Calculated properties

Task: estimate the SG4 result for SnTiHf2S4Se4 (C2/m) (remark: doubtful: it includes the strain energy of another functional's geometry).
Answer: alloy formation enthalpy from the P-3m1 parent compounds HfTiS2Se2 and HfSnS2Se2 21.68 meV atom⁻¹